compound & symmetry & method & DOS within ~0.2 eV of EF [states/eV per atom] & spin polarization near the Fermi level [%] & maximum spin magnetic moment on a single atom [Bohr magnetons] & experimental value \\
\hline
cubic SrRuO3 & Pm-3m, no. 221 & DFT-PBEsol & 0.596 & 9.69 & 0.982 & SrRuO3 (perovskite, Pnma): ordered moment 1.4 μB (for Ru, neutron diffraction) \\